DFT (PBE) predicts that YSc2AlN4 (Cmmm) has a bulk modulus B_0 of 191 GPa.

rigid-ion Morse (force field) predicts that SnTiSiO6 (P1) (remark: doubtful: it relaxed to a cell whose proportions differ from the given one's by over 8%) has a bulk modulus B_0 of 11 GPa.